Calculated properties

formula; symmetry; system; theory; remark; result
Al1 Pd2 Y3; P4/mmm; (110) slab, d_slab = 7.3 Å; AM05; -; work function φ 2.9 eV
MnPt2Al4; R-3m; (10-11) surface, 10.8 Å film; BEEF-vdW; -; magnetization M 0.3 μB/atom
Ag2 In2 Mg1 Sr1; P-3m1; -; PET-OMat-S (machine-learned potential); without LO-TO splitting; highest phonon wavenumber at q = 0 (without LO–TO splitting) 171 cm⁻¹
Si4SeS3; C2; -; r2SCAN+rVV10; -; E_mix (ref. SiS and SiSe, both C2/m) 0.879 meV per atom